## clean Ta(110) surface, Cl atom (in AlCl2; bonded to Al, and to Ta of the surface) of the adsorbed product of the step AlCl3 → AlCl2* + Cl*, θ = 0.81 nm⁻²
r²SCAN+rVV10 results
remark: the product may have lower forms
Cl–Al bond length: 2.34 Å
bond length between adsorbate Cl and surface Ta: 2.50 Å
height h above the top non-H atom of the adsorbate-free slab: 2.7 Å